DFT results

Task: estimate the PET-OMat corrected by r²SCAN, by classical dynamics result for Sr53Sn27 in F-43m (element: Sr, temperature: 1000, vacancies: 0).
Answer: log₁₀ Sr tracer diffusivity (or upper bound) in the defect-free crystal at 1000 K from MD with a DFT-corrected potential -6.59 cm²/s and Arrhenius activation energy of strontium diffusivity in the pristine bulk crystal from MD simulations using a DFT-corrected machine-learning potential 0.60 eV